First-principles data

At the r²SCAN level, a Ga atom (bonded to 4 O at 1.81 to 1.88 Å) in amorphous In-Ga-Zn oxide (In:Ga:Zn = 2:2:1) (defect-free, quenched sample 1) (remark: such values missed their lab check; a learned potential made the glass; the sign means little, as η is near 1) shows a ⁷¹Ga QCC (C_Q) of 9.0 MHz and an asymmetry ηQ of the quadrupole coupling tensor of 0.92.
At the LAK on r2SCAN geometries level, a Ga atom (bonded to 4 O at 1.80 to 1.88 Å) in amorphous InGaZnO4 (cooled at 270 K/ps) (defect-free, quenched sample 5) (remark: such values missed their lab check; a learned potential made the glass) shows a ⁷¹Ga QCC (C_Q) of 13.9 MHz.
According to LAK on r2SCAN geometries, a Ga atom (bonded to 4 O; 2.50 Å from the defect) at interstitial H (charge +1; as a hydroxyl; nearest metals Ga at 2.4 Å, Ga at 2.5 Å, Ga at 2.5 Å, Ga at 2.7 Å and In at 3.2 Å) in amorphous In-Ga-Zn-O (In:Ga:Zn = 1:3:2) (remark: such values missed their lab check; a learned potential made the glass) has a ⁷¹Ga QCC (C_Q) of -27.9 MHz.
At the r²SCAN level, a Ga atom (bonded to 4 O; 3.94 Å from the defect) at an O vacancy holding one H (charge +1; as H on metal; the missing O was bonded to 1 In and 2 Ga; nearest metals Ga at 1.8 Å, In at 2.3 Å, Ga at 2.7 Å, In at 3.6 Å and In at 3.6 Å) in amorphous In-Ga-Zn oxide (In:Ga:Zn = 4:1:1) (remark: such values missed their lab check; a learned potential made the glass) shows a ⁷¹Ga QCC (C_Q) of 22.2 MHz and an asymmetry ηQ of the quadrupole coupling tensor of 0.69.
According to HSE06 on r2SCAN geometries, a Ga atom (bonded to 5 O; to 4 O without the defect; 2.52 Å from the defect) at interstitial H (charge -1; as a hydroxyl; nearest metals Ga at 2.5 Å, Ga at 2.5 Å, Zn at 2.6 Å, Zn at 2.7 Å and Ga at 3.1 Å) in a-Ga-Zn-O (cation ratio Ga:Zn = 2:1) (remark: such values missed their lab check; a learned potential made the glass; metals trap two of the electrons, and in HSE06 such forms are almost never as stable as charge +1; includes a lasting rearrangement of the glass) has a ⁷¹Ga QCC (C_Q) of 24.6 MHz.
At the r²SCAN level, a Ga atom (bonded to 4 O at 1.79 to 1.95 Å) in amorphous In-Ga oxide (In:Ga = 1:5) (defect-free, quenched sample 1) (remark: such values missed their lab check; a learned potential made the glass) shows a ⁷¹Ga QCC (C_Q) of 27.0 MHz and an asymmetry ηQ of the quadrupole coupling tensor of 0.88.
At the r2SCAN with semicore states level, a Ga atom (bonded to 4 O at 1.86 to 1.90 Å) (the higher in coupling of 2 such) in Ga₂O₃ (amorphous) (defect-free, quenched sample 3) (remark: such values missed their lab check; a learned potential made the glass) shows a ⁷¹Ga QCC (C_Q) of 19.7 MHz.
According to HSE06 on r2SCAN geometries, a Ga atom (bonded to 4 O at 1.84 to 2.00 Å) in amorphous In-Ga-Zn-O (In:Ga:Zn = 2:3:1) (defect-free, quenched sample 1) (remark: such values missed their lab check; a learned potential made the glass; the sign means little, as η is near 1) has a ⁷¹Ga QCC (C_Q) of -18.6 MHz.